r2SCAN meta-GGA gives Sr2Pd4Ga3Si (space group P-4m2, No. 115) a unscreened plasma energy of free electrons of 4.59 eV, a least unscreened plasma energy over polarisations of 3.13 eV, a lowest plasmon of 11.91 eV, a plasmonic quality −ε1/ε2 at 633 nm of 1.2, a sunlight absorbed by an opaque piece of 29 % and a daylight through a 10 nm film of 39 %.
r2SCAN meta-GGA predicts that Ag4AuSn (space group Amm2, No. 38) has a states at Fermi level with spin-orbit coupling of 0.25 per eV per atom.
r2SCAN meta-GGA gives NbNi2Zn (space group Fm-3m, No. 225) a bulk modulus of 196 GPa.
r2SCAN+rVV10 predicts that Rb2SiTe3 (space group P-1) has a mean Bader basin volume (Rb) of 30.8 Å³, a mean Bader basin volume (Si) of 16.4 Å³ and a mean Bader basin volume (Te) of 53.9 Å³.
r2SCAN meta-GGA gives ScTi5N4 (space group C2/m, No. 12) an elastic constant (C46) of -11.6 GPa.
r2SCAN meta-GGA gives CoNi (space group P-3m1) an absorption of a small sphere in water (400 to 700 nm) of 11 μm²/μm³ and an absorption of a small sphere in water (700 to 1350 nm) of 3.5 μm²/μm³.
r2SCAN meta-GGA gives Ba3AgBiO6 (space group R-3c) an electron mass (in the ab plane) of 0.55 m_e and an electron mass (along c) of 0.47 m_e.
r2SCAN meta-GGA predicts that Mn4GaGe3 (space group R3, No. 146) has a field gradient Vzz (Ga) of -5.39 ×10²¹ V/m², a field gradient's asymmetry (Ga) of 0.21, a quadrupole coupling size (Ga) of 22.3 MHz, a highest NQR line (Ga) of 11.2 MHz, a field gradient Vzz (Ge) of -8.30 ×10²¹ V/m² and a field gradient's asymmetry (Ge) of 0.11.
r2SCAN meta-GGA gives Ba2Sr3Al5Sn (space group P-6m2, No. 187) a states at the Fermi level of 0.36 per eV per atom.
r2SCAN+rVV10 predicts that C18H12CrF6 (space group P-1, No. 2) has a mean Bader charge (Cr) of 1.07 e, a mean Bader charge (C) of 0.12 e, a mean Bader charge (H) of 0.06 e and a mean Bader charge (F) of -0.67 e.
r2SCAN meta-GGA predicts that Hf2Ga2Al3 (space group C2/m, No. 12) has a unscreened plasma energy of free electrons of 4.16 eV, a least unscreened plasma energy over polarisations of 3.89 eV, a lowest plasmon of 16.25 eV, a sunlight absorbed by an opaque piece of 44 %, a daylight through a 10 nm film of 20 % and a width of hyperbolic range of 0.00 eV.
r2SCAN meta-GGA predicts that SrGeWO6 (space group P312, No. 149) has a bulk over shear modulus of 2.29, a longitudinal sound speed of 5.37 km/s, a transverse sound speed of 2.82 km/s, a mean sound speed of 3.16 km/s, a Debye temperature of 396 K and a minimum lattice thermal conductivity of 1.1 W/(m K).